{"formula": "gas-phase ligand exchange via proton transfer Rh(CH2CHCH2)(CO)2 + CH3C(O)OH → Rh(CH3C(O)O)(CO)2 + CH3CHCH2", "xc": "ωB97X-D3(BJ)", "new Rh–O bond length in the first product [Å]": 2.09, "Mayer bond order of the new Rh-O bond in the first product": 0.86, "first product's Hirshfeld charge on rhodium [e]": 0.27, "d(H–C) of the new bond in the second product [Å]": 1.10, "MBO(H–C) for the new bond in the second product": 0.96}
{"formula": "intermediate of the gas-phase ligand exchange Rh(C2H4)2(acac) + SiH3N(CH3)2 → Rh(N(CH3)2)(C2H4)2 + SiH3OC(CH3)(CHC(CH3)(O))", "case": "singlet, with both the old and the new bonds; acac: acetylacetonate", "xc": "ωB97X-D3(BJ)", "Rh-O bond length (bond that breaks during the reaction) [Å]": 2.12, "Mayer bond order for the rhodium–oxygen bond that undergoes cleavage in the reaction": 0.14, "Si-N bond length (bond that breaks during the reaction) [Å]": 1.93, "Mayer bond order for the silicon–nitrogen bond that undergoes cleavage in the reaction": 0.61, "Rh–N distance (bond formed in the reaction) [Å]": 2.12, "Mayer bond order of the Rh–N bond formed in the reaction": 0.38}
{"formula": "intermediate of the gas-phase ligand exchange Rh(acac)(cod) + Al(CH3)2Cl → Rh(cod)Cl + Al(acac)(CH3)2", "case": "singlet, with both the old and the new bonds; acac: acetylacetonate, cod: 1,5-cyclooctadiene", "xc": "ωB97X-D3(BJ)", "Rh-O bond length (bond that breaks during the reaction) [Å]": 2.12, "Mayer bond order for the rhodium–oxygen bond that undergoes cleavage in the reaction": 0.27, "Al-Cl bond length (bond that breaks during the reaction) [Å]": 2.28, "Mayer bond order for the aluminum–chlorine bond that undergoes cleavage in the reaction": 0.65, "Rh–Cl distance (bond formed in the reaction) [Å]": 2.43, "Mayer bond order of the Rh–Cl bond formed in the reaction": 0.51}
{"formula": "gas-phase protolysis Rh(hfac)(CO)2 + HN(CH3)2 → Rh(N(CH3)2)(CO)2 + Hhfac", "case": "Hhfac: hexafluoroacetylacetone (enol), hfac: hexafluoroacetylacetonate", "xc": "ωB97X-D3(BJ)", "d(Rh-O) for the reacting bond of reactant 1 [Å]": 2.05, "Rh–O Mayer bond order in the first reactant (reacting bond)": 0.74, "q_Hirshfeld(Rh) in the first reactant [e]": 0.25, "R_H–N (reacting bond in reactant 2) [Å]": 1.01, "Mayer bond order of the reacting H-N bond in the second reactant": 0.98}